Simulation summary

At the PBEsol level, neutral He at an interstitial site in TlAlI₄ [P2₁/c, monoclinic] (pure-element reservoirs, 24-atom supercell) shows an E_f of 0.11 eV. At the r2SCAN+SOC level, Ga on the Si site in Y₂RuFeSi₂ [P4̄m2, tetragonal] (1 of 8 replaced) (remark: doubtful: it includes the strain energy of another functional's geometry) shows a ΔE_sub of 0.92 eV. According to rev-vdW-DF2, 2H-tungsten disulfide [P6₃/mmc, hexagonal] has a conduction-band effective mass of 0.52 m0. According to r²SCAN, In₂Ga₂Al₂PN₅ [C2, monoclinic] has a crystal density of 5.320 g/cc, a ⟨d_NN⟩ of 2.004 angstrom, a lattice parameter along the a axis of 6.751 angstrom, a lattice parameter b of 28.59 angstrom, a unit-cell parameter c of 4.783 angstrom and a ∠(a, c) of the conventional cell of 134.9 degrees. At the vdW-DF-cx level, the (112̄0) facet of RaCa₂As₂ [P3̄m1, trigonal] (t_film = 12.2 Å) shows an IP of 3.72 eV. According to WC, Pt₃Au [Pmmm, orthorhombic] has a near-Fermi-level density of states (DOS, window half-width ≈ 0.2 eV) of 1.449 states/eV per atom and an average Fermi velocity of 3.008 10⁵ m/s. At the HSE12s level, the (100) surface of PdAu2Sn6 [C2/m] (15.1 Å film) shows a work function φ of 4.40 eV. According to r²SCAN, a neutral vacancy on the F sublattice in SrZn₂F₆ [P3̄1m, trigonal] (simulation box of 27 atoms) has a maximum host-atom displacement Δr_max of 0.204 angstrom. At the r²SCAN level, IrCo4Ni [C2] shows a magnetic moment of 1.46 μ_B/atom. At the HSE06 level, the (100) facet of ScAsS [P4/nmm, tetragonal] (t_film = 7.3 Å) shows an IP of 5.30 eV. According to HSE12s, Nb on the Ru site in CsCl-type TiRu (1 of 16 replaced) has a near-Fermi-level density of states (DOS, window half-width ≈ 0.4 eV) of 0.327 states/eV per atom. At the HSE06 level, S substituting for C in Ti3AlC [R-3m] (1 in 7) (remark: doubtful: it includes the strain energy of another functional's geometry) shows a ΔE_sub of 0.99 eV. According to r2SCAN+D3(BJ), a neutral H interstitial in CsVS2O8 [P-3] (36-atom cell) has a total magnetic moment per cell of 7 Bohr magnetons and a largest local spin magnetic moment μ_spin of 1.949 Bohr magnetons. At the r2SCAN+D3(BJ) level, MoB₃ (molybdenum triboride) [R3̄m, rhombohedral] shows a near-Fermi-level density of states (DOS, window half-width ≈ 0.4 eV) of 0.110 states/eV per atom. According to PBEsol, the (100) facet of Sc₂Pt₂Ga [Immm, orthorhombic] (t_film = 4.2 Å) has a near-Fermi-level density of states (DOS, window half-width ≈ 0.2 eV) of 0.806 states/eV per atom. According to HISS, Ru substituting for Co in RhCoAl2 [Fm-3m] (1 in 8) has a near-Fermi-level density of states (DOS, window half-width ≈ 0.4 eV) of 0.153 states/eV per atom.